{"compound": "Cu2CdSnS2Se2", "space_group": "No. 42", "system": "point defect As_Se, site fraction 1/8", "method": "DFT (PBEsol)", "substitutional energy [eV]": 1.03}
{"compound": "ZnGa2S2Te2", "space_group": "No. 1", "method": "TASK", "hole conductivity effective mass (directional harmonic mean) [m_0]": 0.406}